Computed values

DFT-PBEsol run on Sb2SeTe2, sheet, +1.5% biaxial strain in its plane (remark: doubtful) finished: EA = 4.91 eV
PET-OMat-S (machine-learned potential) run on rhombohedral Bi2NiAlO6 in R3 finished: elastic tensor component C44 = 59.14 GPa, Hill-averaged Poisson ratio = 0.271, longitudinal sound speed in the polycrystalline material = 4.874 km/s, transverse wave speed cT in a polycrystalline solid = 2.733 km/s, Debye characteristic temperature from elastic data = 393.7 K